Relaxed structures from a DFT study of Cu on Si's site at the threading edge (a-type) dislocation in SiC (P63mc)

They can include metastable forms and reference structures, such as a clean host or a free molecule. Learned potentials proposed many of the starting structures, and made any amorphous part.

The defect in the dipole's cell (C240CuSi239, net moment 1 μB), relaxed in r2SCAN:
480
Lattice="13.9724 -16.1839 0.0157 16.7774 16.1839 -0.0009 0 0 10.0766" pbc="T T T"
Si 19.749 -5.742 0.013
Si 3.004 -3.273 0.005
Si 8.899 -3.33 0.009
Si 11.848 -3.199 0.008
Si 24.558 -3.039 0.013
Si 21.298 -2.899 0.046
Si 9.944 -0.522 0.006
Si 12.96 -0.447 0.006
Si 16.022 -0.392 0.013
Si 26.494 -0.4 0.013
Si 4.052 2.109 0.01
Si 7.652 2.101 0.022
Si 10.853 2.244 0.003
Si 21.19 5.189 0.009
Si 4.802 -0.775 0.076
Si 7.107 -0.801 0.11
Si 19.172 -0.269 0.071
Si 23.323 -0.284 0.057
C 5.953 -3.477 1.849
C 14.85 -13.967 1.898
C 13.501 -11.273 1.896
C 16.632 -11.314 1.906
C 10.439 -11.24 1.888
C 9 -8.592 1.883
C 12.041 -8.601 1.892
C 15.117 -8.589 1.899
C 18.23 -8.572 1.905
C 21.332 -8.538 1.908
C 7.481 -6.011 1.876
C 10.501 -5.961 1.887
C 13.528 -5.904 1.895
C 16.612 -5.849 1.899
C 19.74 -5.748 1.912
C 22.887 -5.739 1.907
C 8.902 -3.362 1.885
C 3.017 -3.27 1.887
C 11.848 -3.223 1.896
C 14.88 -3.167 1.898
C 18.008 -3.067 1.903
C 24.585 -3.058 1.904
C 21.306 -2.993 1.917
C 7.287 -0.756 1.938
C 4.671 -0.687 1.926
C 1.833 -0.496 1.874
C 10.031 -0.542 1.886
C 12.973 -0.457 1.892
C 15.993 -0.399 1.9
C 26.529 -0.405 1.9
C 29.589 -0.444 1.897
C 19.018 -0.172 1.914
C 23.49 -0.212 1.908
C 4.113 2.094 1.896
C 7.514 2.061 1.904
C 10.784 2.217 1.894
C 13.891 2.296 1.887
C 25.522 2.338 1.878
C 28.524 2.255 1.89
C 16.873 2.384 1.872
C 19.773 2.539 1.863
C 22.607 2.501 1.864
C 5.824 4.816 1.892
C 8.982 4.89 1.901
C 12.108 4.977 1.892
C 15.167 5.032 1.885
C 24.199 5.032 1.879
C 18.171 5.091 1.879
C 21.186 5.13 1.88
C 22.723 7.645 1.878
C 10.468 7.681 1.893
C 13.564 7.701 1.888
C 16.615 7.71 1.883
C 19.651 7.686 1.879
C 21.197 10.211 1.874
C 18.174 10.326 1.883
C 12.047 10.397 1.887
C 15.135 10.376 1.885
C 16.812 13.029 1.886
C 13.753 13.065 1.887
Si 13.215 -14.86 2.525
Si 11.926 -12.158 2.523
Si 15.022 -12.185 2.522
Si 10.504 -9.486 2.523
Si 13.567 -9.493 2.525
Si 16.671 -9.496 2.525
Si 19.79 -9.507 2.524
Si 8.999 -6.859 2.523
Si 5.945 -6.823 2.522
Si 12.028 -6.835 2.524
Si 15.092 -6.787 2.524
Si 18.209 -6.721 2.524
Si 21.319 -6.67 2.525
Si 4.445 -4.254 2.515
Si 7.451 -4.296 2.515
Si 10.416 -4.21 2.522
Si 13.406 -4.119 2.524
Si 16.503 -4.039 2.523
Si 26.113 -3.991 2.53
Si 19.722 -3.859 2.526
Si 22.899 -3.872 2.522
Si 5.971 -1.778 2.51
Si 8.722 -1.616 2.522
Si 3.186 -1.509 2.532
Si 11.569 -1.438 2.52
Si 14.563 -1.379 2.515
Si 17.687 -1.276 2.506
Si 24.868 -1.279 2.531
Si 27.994 -1.343 2.528
Cu 21.418 -0.881 2.486
Si 5.726 0.966 2.469
Si 9.292 1.182 2.505
Si 2.375 1.252 2.504
Si 12.446 1.32 2.514
Si 15.485 1.382 2.511
Si 26.934 1.364 2.522
Si 18.424 1.512 2.486
Si 23.969 1.489 2.514
Si 4.214 3.912 2.499
Si 7.425 3.898 2.5
Si 10.597 4.022 2.51
Si 13.687 4.089 2.515
Si 25.664 4.089 2.519
Si 16.71 4.15 2.511
Si 22.662 4.22 2.519
Si 19.701 4.253 2.517
Si 8.929 6.73 2.514
Si 12.033 6.785 2.516
Si 15.102 6.808 2.517
Si 18.134 6.829 2.519
Si 21.182 6.841 2.523
Si 24.235 6.764 2.52
Si 19.662 9.41 2.521
Si 10.465 9.513 2.512
Si 13.579 9.491 2.516
Si 16.637 9.467 2.519
Si 15.247 12.149 2.517
Si 18.262 12.076 2.52
Si 17.058 14.804 2.515
Si 21.179 1.576 2.557
C 5.952 -1.867 4.327
C 13.265 -14.866 4.424
C 11.947 -12.167 4.419
C 15.039 -12.187 4.422
C 10.509 -9.498 4.415
C 13.574 -9.5 4.42
C 16.677 -9.496 4.427
C 19.792 -9.518 4.433
C 8.999 -6.873 4.406
C 5.941 -6.835 4.402
C 12.025 -6.848 4.415
C 15.086 -6.795 4.425
C 18.209 -6.718 4.433
C 21.32 -6.676 4.435
C 4.439 -4.283 4.387
C 7.451 -4.328 4.391
C 10.412 -4.237 4.405
C 13.384 -4.135 4.419
C 16.482 -4.05 4.43
C 26.148 -4.005 4.433
C 22.954 -3.893 4.439
C 19.711 -3.831 4.443
C 8.746 -1.693 4.402
C 3.229 -1.531 4.407
C 11.522 -1.466 4.415
C 14.496 -1.406 4.413
C 28.055 -1.357 4.422
C 17.58 -1.323 4.399
C 24.969 -1.3 4.419
C 21.884 -1.138 4.404
C 5.666 1.051 4.415
C 9.264 1.18 4.422
C 2.413 1.257 4.415
C 12.388 1.308 4.419
C 15.416 1.374 4.416
C 24.007 1.446 4.407
C 26.985 1.351 4.418
C 18.327 1.543 4.403
C 21.168 1.653 4.386
C 4.218 3.922 4.41
C 7.415 3.871 4.414
C 10.581 4.011 4.415
C 13.664 4.076 4.415
C 16.683 4.145 4.41
C 25.674 4.07 4.414
C 19.68 4.241 4.399
C 22.672 4.208 4.4
C 8.922 6.716 4.417
C 12.027 6.775 4.416
C 15.096 6.799 4.412
C 18.128 6.819 4.404
C 21.177 6.828 4.401
C 24.236 6.756 4.406
C 19.66 9.397 4.399
C 10.472 9.504 4.419
C 13.588 9.48 4.414
C 16.644 9.458 4.407
C 15.276 12.137 4.409
C 18.281 12.064 4.4
C 17.112 14.787 4.41
Si 14.88 -13.972 5.046
Si 10.448 -11.256 5.045
Si 13.514 -11.282 5.043
Si 16.638 -11.317 5.039
Si 9.001 -8.603 5.043
Si 12.042 -8.613 5.043
Si 15.117 -8.597 5.043
Si 18.234 -8.573 5.045
Si 21.331 -8.543 5.045
Si 7.477 -6.031 5.042
Si 10.494 -5.98 5.043
Si 13.516 -5.917 5.043
Si 16.604 -5.858 5.045
Si 19.753 -5.733 5.044
Si 22.891 -5.74 5.047
Si 5.949 -3.523 5.046
Si 8.89 -3.418 5.048
Si 3.042 -3.285 5.034
Si 11.817 -3.242 5.043
Si 14.847 -3.184 5.044
Si 24.634 -3.062 5.05
Si 21.385 -2.904 5.044
Si 4.785 -0.705 5.001
Si 12.892 -0.47 5.048
Si 26.598 -0.416 5.043
Si 23.52 -0.296 5.006
Si 7.501 2.019 5.038
Si 4.112 2.109 5.021
Si 10.752 2.212 5.039
Si 28.558 2.242 5.046
Si 13.839 2.287 5.044
Si 25.542 2.302 5.049
Si 22.639 2.466 5.049
Si 5.821 4.807 5.029
Si 8.97 4.871 5.027
Si 12.091 4.969 5.035
Si 15.147 5.027 5.039
Si 24.209 5.02 5.043
Si 18.158 5.084 5.042
Si 21.184 5.105 5.036
Si 22.719 7.632 5.041
Si 10.464 7.674 5.032
Si 13.562 7.695 5.036
Si 16.614 7.704 5.038
Si 19.651 7.676 5.039
Si 21.194 10.196 5.04
Si 18.184 10.318 5.036
Si 12.06 10.39 5.035
Si 15.148 10.369 5.036
Si 16.845 13.02 5.035
Si 13.792 13.059 5.033
Si 17.99 -3.085 5.051
Si 7.258 -1.014 5.095
Si 9.956 -0.56 5.064
Si 1.911 -0.505 5.056
Si 29.653 -0.453 5.051
Si 15.859 -0.387 5.051
Si 18.643 -0.093 5.123
Si 16.804 2.397 5.056
Si 19.737 2.515 5.058
C 14.868 -13.967 6.94
C 13.507 -11.27 6.933
C 16.63 -11.308 6.935
C 10.444 -11.243 6.929
C 9.006 -8.577 6.923
C 12.041 -8.594 6.93
C 15.116 -8.587 6.936
C 18.234 -8.576 6.943
C 21.333 -8.543 6.944
C 7.483 -5.999 6.916
C 10.493 -5.945 6.925
C 13.519 -5.897 6.933
C 16.61 -5.85 6.942
C 19.747 -5.739 6.944
C 22.875 -5.723 6.947
C 5.95 -3.499 6.907
C 3.037 -3.281 6.904
C 8.867 -3.348 6.914
C 11.812 -3.218 6.926
C 14.857 -3.165 6.934
C 17.997 -3.072 6.946
C 24.59 -3.054 6.948
C 5.128 -0.785 6.875
C 6.768 -0.807 6.889
C 2.034 -0.51 6.937
C 9.803 -0.547 6.941
C 12.867 -0.465 6.933
C 29.677 -0.45 6.939
C 15.905 -0.41 6.931
C 26.599 -0.415 6.933
C 18.937 -0.312 6.902
C 23.549 -0.327 6.901
C 4.11 2.114 6.925
C 7.587 2.092 6.935
C 10.797 2.232 6.934
C 28.547 2.25 6.934
C 13.878 2.295 6.934
C 25.527 2.309 6.932
C 16.868 2.365 6.936
C 22.637 2.548 6.904
C 19.747 2.571 6.91
C 5.832 4.799 6.931
C 8.996 4.904 6.923
C 12.111 4.989 6.927
C 15.167 5.033 6.927
C 18.164 5.111 6.919
C 24.21 5.057 6.92
C 21.184 5.169 6.903
C 10.468 7.69 6.928
C 13.566 7.707 6.927
C 16.615 7.723 6.921
C 19.648 7.706 6.914
C 22.724 7.669 6.916
C 21.194 10.221 6.912
C 18.18 10.335 6.916
C 12.049 10.403 6.929
C 15.143 10.385 6.923
C 16.843 13.032 6.918
C 13.774 13.069 6.923
C 21.297 -2.848 6.954
Si 4.575 -2.494 7.545
Si 22.336 0.849 7.55
Si 16.524 -13.11 7.568
Si 13.36 -13.048 7.566
Si 11.994 -10.366 7.564
Si 15.084 -10.39 7.564
Si 18.23 -10.43 7.566
Si 8.968 -10.312 7.565
Si 7.489 -7.713 7.563
Si 10.522 -7.701 7.564
Si 13.567 -7.689 7.564
Si 16.661 -7.671 7.565
Si 19.775 -7.609 7.566
Si 22.874 -7.578 7.569
Si 5.954 -5.183 7.563
Si 8.96 -5.094 7.567
Si 11.965 -5.004 7.563
Si 15.021 -4.966 7.564
Si 18.13 -4.89 7.566
Si 24.483 -4.854 7.569
Si 21.303 -4.767 7.569
Si 7.338 -2.544 7.569
Si 10.242 -2.329 7.564
Si 13.253 -2.257 7.562
Si 16.326 -2.204 7.565
Si 26.249 -2.187 7.568
Si 19.509 -2.079 7.567
Si 23.066 -2.066 7.576
Si 3.754 0.341 7.566
Si 8.085 0.338 7.586
Si 0.559 0.446 7.559
Si 11.23 0.454 7.57
Si 14.286 0.516 7.571
Si 25.16 0.544 7.565
Si 28.208 0.482 7.569
Si 17.278 0.607 7.589
Si 20.119 0.891 7.559
Si 5.841 2.929 7.568
Si 9.127 3.096 7.557
Si 12.279 3.197 7.561
Si 27.081 3.177 7.567
Si 15.319 3.26 7.569
Si 24.138 3.328 7.566
Si 18.259 3.385 7.569
Si 21.201 3.477 7.557
Si 7.389 5.779 7.552
Si 10.521 5.869 7.554
Si 13.616 5.922 7.558
Si 16.646 5.973 7.56
Si 19.663 5.992 7.561
Si 22.718 5.956 7.562
Si 21.189 8.51 7.56
Si 12.019 8.605 7.555
Si 15.098 8.614 7.557
Si 18.143 8.593 7.557
Si 19.725 11.158 7.556
Si 13.63 11.29 7.554
Si 16.701 11.264 7.555
Si 18.419 13.901 7.554
Si 15.376 13.961 7.552
C 8.957 -10.305 9.446
C 7.492 -7.696 9.443
C 5.959 -5.152 9.434
C 8.978 -5.076 9.449
C 4.518 -2.479 9.428
C 7.396 -2.502 9.435
C 3.565 0.369 9.434
C 8.284 0.377 9.442
C 20.409 0.884 9.433
C 22.038 0.862 9.434
C 27.044 3.192 9.45
C 15.369 3.272 9.45
C 24.103 3.331 9.434
C 18.303 3.384 9.434
C 21.204 3.525 9.421
C 16.661 5.976 9.445
C 19.666 6.009 9.439
C 22.722 5.974 9.438
C 21.194 8.522 9.441
C 15.097 8.62 9.449
C 18.139 8.6 9.444
C 19.712 11.164 9.445
C 16.685 11.273 9.448
C 18.369 13.913 9.445
C 15.328 13.969 9.448
C 14.433 -15.725 9.458
C 16.495 -13.101 9.471
C 13.324 -13.036 9.46
C 11.981 -10.356 9.456
C 15.075 -10.381 9.465
C 18.23 -10.432 9.472
C 10.524 -7.692 9.452
C 13.57 -7.677 9.46
C 16.665 -7.664 9.467
C 19.773 -7.602 9.472
C 22.875 -7.576 9.472
C 11.982 -4.986 9.457
C 15.039 -4.951 9.462
C 18.142 -4.876 9.468
C 21.303 -4.771 9.47
C 24.469 -4.849 9.469
C 10.294 -2.303 9.453
C 13.305 -2.238 9.458
C 16.378 -2.184 9.464
C 26.201 -2.18 9.467
C 19.56 -2.059 9.482
C 23.007 -2.072 9.486
C 11.344 0.476 9.451
C 14.391 0.53 9.458
C 28.125 0.493 9.46
C 17.448 0.604 9.457
C 25.031 0.559 9.458
C 5.847 2.887 9.466
C 9.162 3.111 9.465
C 12.324 3.211 9.458
C 7.392 5.779 9.459
C 10.534 5.877 9.458
C 13.632 5.931 9.452
C 12.019 8.611 9.454
C 13.613 11.297 9.45
Si 14.818 -13.962 10.085
Si 13.487 -11.263 10.083
Si 16.614 -11.304 10.086
Si 10.425 -11.233 10.081
Si 8.999 -8.57 10.082
Si 12.037 -8.587 10.082
Si 15.113 -8.579 10.082
Si 18.233 -8.573 10.084
Si 21.333 -8.537 10.086
Si 7.483 -5.976 10.081
Si 10.502 -5.937 10.082
Si 13.531 -5.885 10.082
Si 16.621 -5.838 10.082
Si 22.874 -5.725 10.087
Si 5.95 -3.436 10.064
Si 14.893 -3.148 10.082
Si 18.032 -3.054 10.084
Si 1.901 -0.498 10.068
Si 29.591 -0.44 10.087
Si 13.937 2.308 10.078
Si 25.473 2.322 10.078
Si 28.495 2.258 10.082
Si 16.937 2.376 10.073
Si 22.577 2.535 10.076
Si 19.826 2.558 10.074
Si 5.832 4.797 10.07
Si 9.012 4.917 10.077
Si 12.132 5 10.076
Si 15.19 5.045 10.076
Si 18.19 5.114 10.079
Si 24.192 5.056 10.08
Si 10.475 7.697 10.073
Si 13.571 7.717 10.074
Si 16.62 7.728 10.077
Si 19.652 7.721 10.079
Si 22.728 7.681 10.08
Si 21.199 10.242 10.078
Si 18.169 10.341 10.077
Si 12.039 10.414 10.071
Si 15.132 10.394 10.074
Si 16.806 13.044 10.076
Si 13.737 13.082 10.073

The defect in the dipole's cell (C240CuSi239, net moment 1 μB), relaxed in r2SCAN:
480
Lattice="13.9724 -16.1839 0.0157 16.7774 16.1839 -0.0009 0 0 10.0766" pbc="T T T"
Si 19.746 -5.745 0.015
Si 22.871 -5.723 0.014
Si 3.003 -3.274 0.006
Si 8.898 -3.329 0.01
Si 11.847 -3.198 0.009
Si 24.555 -3.038 0.017
Si 9.943 -0.522 0.007
Si 12.959 -0.447 0.007
Si 16.019 -0.393 0.01
Si 23.328 -0.283 0.046
Si 4.053 2.108 0.011
Si 7.653 2.101 0.024
Si 10.853 2.244 0.004
Si 9.012 4.917 0.002
Si 21.189 5.189 0.01
Si 16.805 13.045 0.001
Si 13.736 13.082 -0.001
Si 21.283 -2.889 0.051
Si 4.801 -0.776 0.078
Si 7.106 -0.801 0.111
Si 19.166 -0.273 0.064
C 5.952 -3.477 1.85
C 14.853 -13.967 1.899
C 13.503 -11.273 1.897
C 16.632 -11.316 1.908
C 10.444 -11.234 1.888
C 9 -8.59 1.884
C 12.041 -8.599 1.892
C 15.116 -8.591 1.9
C 18.228 -8.576 1.907
C 21.331 -8.54 1.91
C 7.48 -6.01 1.877
C 10.5 -5.959 1.888
C 13.526 -5.904 1.896
C 16.608 -5.853 1.9
C 19.731 -5.758 1.914
C 22.879 -5.732 1.91
C 8.9 -3.36 1.886
C 3.016 -3.27 1.888
C 11.845 -3.223 1.897
C 14.875 -3.169 1.899
C 17.994 -3.075 1.903
C 24.582 -3.057 1.91
C 21.264 -3.004 1.926
C 7.285 -0.754 1.939
C 4.671 -0.688 1.927
C 1.836 -0.496 1.875
C 10.029 -0.542 1.887
C 12.97 -0.457 1.892
C 15.986 -0.4 1.897
C 26.555 -0.401 1.897
C 29.597 -0.443 1.897
C 19.016 -0.198 1.914
C 23.635 -0.169 1.861
C 4.115 2.093 1.897
C 7.516 2.06 1.905
C 10.785 2.217 1.895
C 13.89 2.296 1.886
C 28.531 2.257 1.889
C 16.873 2.379 1.87
C 25.538 2.353 1.877
C 19.761 2.546 1.856
C 22.618 2.504 1.859
C 5.824 4.814 1.894
C 8.982 4.89 1.902
C 12.107 4.978 1.893
C 15.166 5.03 1.885
C 24.202 5.036 1.879
C 18.166 5.094 1.878
C 21.184 5.13 1.881
C 22.722 7.646 1.879
C 10.465 7.683 1.895
C 13.562 7.7 1.889
C 16.612 7.711 1.884
C 19.65 7.687 1.88
C 21.196 10.212 1.875
C 18.173 10.326 1.884
C 12.045 10.397 1.889
C 15.133 10.376 1.886
C 16.811 13.029 1.888
C 13.752 13.065 1.889
Si 13.22 -14.859 2.525
Si 11.929 -12.156 2.523
Si 15.023 -12.185 2.523
Si 10.506 -9.482 2.524
Si 13.567 -9.493 2.526
Si 16.67 -9.499 2.526
Si 19.789 -9.509 2.526
Si 8.998 -6.857 2.524
Si 5.944 -6.821 2.523
Si 12.027 -6.834 2.525
Si 15.088 -6.79 2.526
Si 18.202 -6.729 2.527
Si 21.315 -6.673 2.529
Si 4.444 -4.254 2.516
Si 7.449 -4.295 2.517
Si 10.414 -4.209 2.523
Si 13.402 -4.119 2.525
Si 16.493 -4.045 2.524
Si 26.111 -3.994 2.534
Si 19.695 -3.879 2.533
Si 22.891 -3.865 2.537
Si 5.97 -1.778 2.512
Si 8.72 -1.614 2.523
Si 3.186 -1.509 2.533
Si 11.566 -1.437 2.521
Si 14.557 -1.38 2.516
Si 17.663 -1.285 2.503
Si 24.908 -1.287 2.537
Si 28.008 -1.343 2.529
Si 5.73 0.963 2.469
Si 9.293 1.183 2.506
Si 2.378 1.252 2.505
Si 12.445 1.32 2.514
Si 15.483 1.381 2.511
Si 26.944 1.368 2.523
Si 18.422 1.505 2.488
Si 23.993 1.513 2.519
Si 4.215 3.91 2.501
Si 7.426 3.897 2.501
Si 10.597 4.022 2.512
Si 13.686 4.089 2.515
Si 16.708 4.148 2.512
Si 25.671 4.099 2.52
Si 22.666 4.229 2.525
Si 19.692 4.262 2.521
Si 8.928 6.729 2.516
Si 12.032 6.785 2.518
Si 15.1 6.808 2.518
Si 18.131 6.832 2.52
Si 21.18 6.843 2.524
Si 24.235 6.768 2.522
Si 19.661 9.411 2.522
Si 10.462 9.514 2.516
Si 13.577 9.49 2.518
Si 16.635 9.468 2.52
Si 15.246 12.148 2.519
Si 18.261 12.075 2.521
Si 17.063 14.803 2.516
Si 21.176 1.667 2.595
Cu 20.894 -0.864 2.747
C 5.952 -1.867 4.328
C 13.266 -14.865 4.425
C 11.947 -12.166 4.419
C 15.04 -12.188 4.423
C 10.509 -9.496 4.415
C 13.573 -9.5 4.421
C 16.675 -9.498 4.429
C 19.791 -9.52 4.435
C 8.999 -6.87 4.407
C 5.94 -6.832 4.403
C 12.024 -6.848 4.416
C 15.084 -6.797 4.426
C 18.206 -6.724 4.436
C 21.319 -6.681 4.438
C 4.438 -4.283 4.388
C 7.45 -4.327 4.392
C 10.41 -4.236 4.406
C 13.382 -4.135 4.42
C 16.478 -4.052 4.431
C 26.149 -4.008 4.436
C 22.959 -3.916 4.447
C 19.705 -3.846 4.447
C 8.745 -1.691 4.403
C 3.229 -1.531 4.407
C 11.521 -1.465 4.416
C 14.496 -1.406 4.413
C 28.058 -1.357 4.424
C 17.575 -1.321 4.399
C 24.972 -1.301 4.422
C 21.876 -1.187 4.382
C 5.669 1.049 4.416
C 9.265 1.18 4.423
C 2.414 1.256 4.416
C 12.389 1.308 4.42
C 15.417 1.371 4.415
C 24.001 1.447 4.406
C 26.986 1.352 4.418
C 18.332 1.543 4.4
C 21.162 1.706 4.386
C 4.218 3.921 4.411
C 7.415 3.87 4.416
C 10.581 4.01 4.416
C 13.663 4.074 4.416
C 16.683 4.144 4.41
C 25.674 4.072 4.415
C 22.677 4.219 4.403
C 19.67 4.259 4.401
C 8.921 6.714 4.42
C 12.027 6.772 4.418
C 15.094 6.798 4.413
C 18.123 6.827 4.405
C 21.177 6.833 4.402
C 24.237 6.762 4.407
C 19.658 9.399 4.4
C 10.473 9.496 4.422
C 13.587 9.479 4.416
C 16.641 9.461 4.408
C 15.276 12.137 4.411
C 18.28 12.065 4.401
C 17.113 14.787 4.411
Si 14.881 -13.972 5.047
Si 10.449 -11.255 5.045
Si 13.514 -11.282 5.043
Si 16.638 -11.318 5.04
Si 9.001 -8.6 5.045
Si 12.041 -8.612 5.045
Si 15.116 -8.598 5.044
Si 18.232 -8.577 5.047
Si 21.33 -8.546 5.048
Si 7.476 -6.03 5.043
Si 10.494 -5.978 5.044
Si 13.515 -5.917 5.045
Si 16.602 -5.86 5.047
Si 19.749 -5.739 5.048
Si 22.894 -5.75 5.05
Si 5.948 -3.522 5.047
Si 8.889 -3.417 5.049
Si 3.042 -3.285 5.035
Si 11.816 -3.241 5.043
Si 14.845 -3.184 5.044
Si 21.397 -2.926 5.039
Si 4.784 -0.706 5.002
Si 12.892 -0.47 5.048
Si 15.866 -0.391 5.05
Si 26.598 -0.416 5.043
Si 23.498 -0.31 4.984
Si 7.502 2.019 5.039
Si 4.113 2.108 5.022
Si 10.752 2.211 5.04
Si 28.559 2.243 5.046
Si 13.84 2.285 5.044
Si 25.54 2.301 5.048
Si 5.821 4.805 5.031
Si 8.97 4.869 5.028
Si 12.091 4.967 5.036
Si 15.146 5.026 5.04
Si 24.211 5.027 5.045
Si 18.152 5.093 5.043
Si 21.182 5.11 5.036
Si 22.719 7.635 5.042
Si 10.464 7.67 5.034
Si 13.561 7.693 5.038
Si 16.611 7.708 5.039
Si 19.649 7.678 5.04
Si 21.193 10.198 5.041
Si 18.182 10.319 5.037
Si 12.059 10.388 5.038
Si 15.146 10.37 5.038
Si 16.845 13.021 5.036
Si 13.792 13.059 5.035
Si 17.986 -3.087 5.052
Si 24.634 -3.067 5.053
Si 7.257 -1.011 5.095
Si 9.956 -0.559 5.065
Si 1.911 -0.505 5.057
Si 29.655 -0.452 5.053
Si 18.682 -0.101 5.101
Si 16.807 2.393 5.053
Si 19.731 2.534 5.055
Si 22.639 2.475 5.051
C 14.869 -13.967 6.941
C 13.507 -11.269 6.933
C 16.63 -11.309 6.936
C 10.445 -11.241 6.93
C 9.006 -8.575 6.924
C 12.041 -8.594 6.931
C 15.116 -8.587 6.937
C 18.233 -8.578 6.945
C 21.332 -8.545 6.947
C 7.482 -5.998 6.917
C 10.492 -5.944 6.926
C 13.518 -5.897 6.934
C 16.609 -5.851 6.944
C 19.745 -5.743 6.948
C 5.949 -3.499 6.908
C 3.036 -3.281 6.905
C 8.866 -3.348 6.915
C 11.811 -3.217 6.927
C 14.856 -3.166 6.934
C 17.995 -3.074 6.946
C 5.127 -0.785 6.876
C 6.767 -0.807 6.89
C 2.034 -0.51 6.939
C 9.803 -0.546 6.942
C 12.867 -0.465 6.934
C 15.906 -0.411 6.93
C 26.601 -0.415 6.933
C 29.678 -0.45 6.94
C 18.94 -0.313 6.894
C 23.543 -0.33 6.89
C 4.111 2.113 6.926
C 7.588 2.091 6.936
C 10.797 2.231 6.935
C 13.878 2.294 6.934
C 25.528 2.312 6.93
C 28.548 2.251 6.934
C 16.869 2.363 6.934
C 19.744 2.575 6.909
C 22.639 2.551 6.907
C 5.832 4.797 6.932
C 8.996 4.903 6.924
C 12.111 4.988 6.928
C 15.166 5.032 6.927
C 18.161 5.114 6.92
C 24.212 5.06 6.922
C 21.184 5.171 6.904
C 10.467 7.688 6.931
C 13.565 7.707 6.928
C 16.613 7.724 6.922
C 19.646 7.708 6.915
C 22.723 7.67 6.917
C 21.193 10.222 6.914
C 18.178 10.336 6.917
C 12.048 10.403 6.932
C 15.142 10.386 6.925
C 16.842 13.033 6.92
C 13.773 13.069 6.925
C 22.874 -5.726 6.952
C 24.589 -3.055 6.952
C 21.297 -2.854 6.952
Si 4.574 -2.494 7.546
Si 22.336 0.85 7.544
Si 16.524 -13.111 7.569
Si 13.361 -13.047 7.566
Si 11.995 -10.365 7.564
Si 15.085 -10.39 7.565
Si 18.23 -10.432 7.567
Si 8.969 -10.31 7.566
Si 7.489 -7.712 7.564
Si 10.522 -7.7 7.565
Si 13.567 -7.689 7.565
Si 16.66 -7.673 7.566
Si 19.774 -7.612 7.569
Si 22.873 -7.58 7.573
Si 5.953 -5.182 7.564
Si 8.959 -5.093 7.568
Si 11.965 -5.003 7.564
Si 15.02 -4.967 7.565
Si 18.128 -4.892 7.567
Si 24.481 -4.855 7.572
Si 21.302 -4.769 7.573
Si 7.336 -2.544 7.57
Si 10.241 -2.328 7.565
Si 13.252 -2.257 7.563
Si 16.325 -2.204 7.564
Si 26.248 -2.186 7.57
Si 19.508 -2.08 7.561
Si 23.061 -2.067 7.575
Si 3.754 0.34 7.567
Si 8.085 0.338 7.587
Si 0.56 0.446 7.559
Si 11.23 0.454 7.57
Si 14.287 0.515 7.57
Si 25.159 0.544 7.555
Si 28.209 0.483 7.568
Si 17.283 0.604 7.583
Si 20.118 0.893 7.552
Si 5.841 2.928 7.57
Si 9.127 3.095 7.558
Si 12.279 3.196 7.562
Si 27.082 3.179 7.565
Si 15.32 3.259 7.568
Si 24.14 3.331 7.566
Si 18.257 3.387 7.568
Si 21.201 3.479 7.556
Si 7.389 5.777 7.554
Si 10.52 5.868 7.556
Si 13.615 5.921 7.559
Si 16.644 5.974 7.561
Si 19.661 5.993 7.562
Si 22.718 5.958 7.563
Si 21.188 8.511 7.561
Si 12.017 8.604 7.557
Si 15.096 8.615 7.558
Si 18.141 8.593 7.558
Si 19.724 11.159 7.557
Si 13.628 11.29 7.556
Si 16.699 11.264 7.556
Si 18.418 13.901 7.555
Si 15.375 13.962 7.554
C 8.958 -10.303 9.447
C 7.491 -7.696 9.444
C 5.958 -5.152 9.435
C 4.517 -2.48 9.429
C 7.395 -2.502 9.436
C 3.565 0.368 9.435
C 8.283 0.377 9.443
C 25.038 0.564 9.449
C 20.408 0.882 9.432
C 22.038 0.861 9.435
C 27.047 3.195 9.448
C 15.369 3.272 9.449
C 24.105 3.334 9.435
C 18.301 3.385 9.433
C 21.204 3.525 9.421
C 16.659 5.977 9.446
C 19.665 6.009 9.44
C 22.721 5.975 9.44
C 21.193 8.523 9.442
C 18.138 8.6 9.446
C 19.71 11.164 9.446
C 16.683 11.273 9.45
C 18.369 13.913 9.447
C 15.327 13.97 9.45
C 14.435 -15.724 9.459
C 16.496 -13.102 9.472
C 13.326 -13.035 9.461
C 11.983 -10.355 9.456
C 15.076 -10.382 9.466
C 18.23 -10.434 9.473
C 10.524 -7.691 9.453
C 13.57 -7.677 9.461
C 16.664 -7.666 9.468
C 19.772 -7.604 9.474
C 22.873 -7.576 9.476
C 8.977 -5.075 9.45
C 11.981 -4.985 9.458
C 15.037 -4.951 9.463
C 18.14 -4.878 9.469
C 21.3 -4.768 9.478
C 24.466 -4.848 9.473
C 10.293 -2.303 9.454
C 13.303 -2.238 9.459
C 16.375 -2.185 9.464
C 26.199 -2.179 9.47
C 19.554 -2.06 9.478
C 23.001 -2.07 9.493
C 11.343 0.476 9.451
C 14.39 0.53 9.458
C 28.128 0.495 9.459
C 17.448 0.602 9.455
C 5.848 2.886 9.467
C 9.162 3.111 9.466
C 12.324 3.211 9.458
C 7.392 5.778 9.461
C 10.533 5.878 9.46
C 13.631 5.931 9.453
C 12.017 8.611 9.456
C 15.095 8.621 9.451
C 13.611 11.298 9.452
Si 14.819 -13.961 10.085
Si 13.488 -11.262 10.084
Si 16.615 -11.305 10.087
Si 10.427 -11.231 10.081
Si 8.999 -8.568 10.082
Si 12.037 -8.586 10.082
Si 15.113 -8.58 10.084
Si 18.232 -8.575 10.085
Si 21.332 -8.538 10.089
Si 7.482 -5.976 10.082
Si 10.501 -5.936 10.083
Si 13.529 -5.885 10.083
Si 16.619 -5.841 10.083
Si 5.949 -3.436 10.065
Si 14.89 -3.149 10.083
Si 18.026 -3.057 10.083
Si 1.902 -0.498 10.069
Si 26.498 -0.397 10.088
Si 29.594 -0.439 10.087
Si 13.937 2.308 10.078
Si 25.478 2.326 10.075
Si 28.498 2.26 10.081
Si 16.937 2.374 10.071
Si 22.579 2.536 10.071
Si 19.825 2.558 10.068
Si 5.833 4.796 10.071
Si 12.132 5 10.077
Si 15.188 5.044 10.076
Si 18.188 5.115 10.078
Si 24.193 5.058 10.08
Si 10.473 7.698 10.075
Si 13.569 7.717 10.075
Si 16.618 7.728 10.078
Si 19.651 7.721 10.08
Si 22.727 7.682 10.08
Si 21.198 10.243 10.079
Si 18.168 10.341 10.078
Si 12.037 10.415 10.073
Si 15.13 10.394 10.075
